Simulation summary

Crystal; Symmetry; Case; Method; Remark; Substitution energy E_sub [eV]
Ti2Ni-type RhHf₂; -; Sc atom occupying a Hf lattice site (6-fold site), 1 in 16; HSE06; -; 0.06
Al₈Y₃Ca; R3m; Ga atom occupying an Al lattice site (site 3 of 4), 1 in 32; LDA; doubtful: it includes the strain energy of another functional's geometry; -0.19
Al₂Ga₅InN₈; C222; O atom occupying a N lattice site (next to 1 Al, 2 Ga and 1 In), 1 in 16; r2SCAN+rVV10; -; -0.94
WAlO4; C2/m; Hf substituting for W, 1 in 8; r2SCAN; -; -3.53
La2Rh3Ni; R-3m; Ag substituting for Rh, 1 in 12; optB88-vdW; doubtful: it includes the strain energy of another functional's geometry; 1.00
AuBa₈N₂; P1̄; P atom occupying a N lattice site, 1 in 6; AM05; doubtful: it includes the strain energy of another functional's geometry; -0.23
Al₈C₃N₄; R3̄m; P atom occupying a C lattice site (6-fold site), 1 in 9; PET-MAD-S 1.6 (machine-learned potential); -; 2.06
V₂Mo₂S₅Te₃; P3m1; I atom occupying a Te lattice site (site 1 of 3), 1 in 9; rVV10; -; 0.12
IrMoTiZr; F4̄3m; Hf atom occupying a Ti lattice site, 1 in 8; r2SCAN; -; 0.06
Cu₄CaSi₃; P4/mmm; Pb atom occupying a Si lattice site (5-fold site), 1 in 12; vdW-DF2; doubtful: it includes the strain energy of another functional's geometry; 0.86
PtZnCaGe₂; I4̄m2; Ti atom occupying a Ca lattice site, 1 in 5; PBEsol; -; 1.94
Zr₂MgAs₂; P4/mbm; W atom occupying a Zr lattice site, 1 in 12; PBEsol; -; 3.12
orthorhombic perovskite VCaO₃; -; Na atom occupying a Ca lattice site, 1 in 8; PBEsol; doubtful; 2.40
GeSb2Te4; R3m; Cl substituting for Te (next to 6 Sb), 1 in 28; HSE06; doubtful: it includes the strain energy of another functional's geometry; -0.15
Ga₉Pt₂Ca₃; C2/m; Ta atom occupying a Ca lattice site (16-fold site), 1 in 6; MACE-MPA-0 (machine-learned potential); -; 3.18
Hg₄Cd₂Se₃Te₃; Cm; Li atom occupying a Hg lattice site (next to 2 Se and 2 Te), 1 in 12; HSE06; -; -0.63
Ga₃Zr₂Mg₃; Pmmm; Cd atom occupying a Mg lattice site (site 1 of 3), 1 in 12; PBEsol; -; -0.18
Pd4In3; R-3; Ag substituting for In, 1 in 12; HSE06; -; 1.04
Bi₂CaO₄; C2/m; Zr atom occupying a Bi lattice site, 1 in 8; r2SCAN+rVV10; -; -4.58
NbNa₃S₂Se₂; Fmm2; P atom occupying a Se lattice site, 1 in 8; r2SCAN; doubtful: it includes the strain energy of another functional's geometry; 2.80
NiAs-type AlAs; -; Mn atom occupying an Al lattice site, 1 in 18; HSE06; doubtful: it includes the strain energy of another functional's geometry; 0.02
Al₃InN₄; Cmmm; Sc atom occupying an In lattice site, 1 in 4; r2SCAN; -; -5.14
Sr2SnI6; R-3m; Bi substituting for Sn, 1 in 4; HSE06+D3(BJ); -; 1.48
InScN₂; Pmc2₁; Ti atom occupying a Sc lattice site, 1 in 8; MACE-MPA-0 (machine-learned potential); -; 0.41